TaWN2 (Cm), (010) surface, 7.6 Å film | r2SCAN | D(E) averaged from about 0.2 eV below to about 0.2 eV above EF: 0.287 states/eV per atom
AgAl (P-6m2) | PBEsol | D(E) averaged from about 0.2 eV below to about 0.2 eV above EF: 0.240 states/eV per atom | Fermi velocity averaged over the Fermi surface: 9.953 10⁵ m/s